* Fe_5/β-Si3N4(10-10) with surface NH2 and NH densities of 4.5 and 4.5 nm⁻², respectively, lowest-energy structure found, unreacted with the surface: rev-vdW-DF2 (remark: the same calculation in r2SCAN+rVV10 missed its lab check; may include a change of the surface itself; rests on an intact structure that is metastable against reacting with the surface; a cluster changed between flat and heaped in this method; the flat form isn't level) average adatom–adatom binding energy per atom of the cluster, isolated-adatom reference (positive = attractive) 1.94 eV, binding energy relative to separate adsorbed clusters of 3 and 2 atoms (positive if bound) 3.64 eV